optB88-vdW//PBE0-D3(BJ) predicts that the gas-phase reaction AlH2(EtCp) → AlH2 + EtCp (remark: not checked against measurements) has a reaction enthalpy ΔrH at T = 298 K of 305.2 kJ mol⁻¹.
PBE0-D3(BJ) predicts that the gas-phase reaction HfMe4 + H2S → HfMe3(SH) + CH4 (remark: not checked against measurements; a structure keeps a stray imaginary mode) has a reaction enthalpy ΔHr at T = 298 K of -140.6 kJ mol⁻¹ and a reaction entropy ΔSr (298 K, 1 bar) of 9 J/(mol K).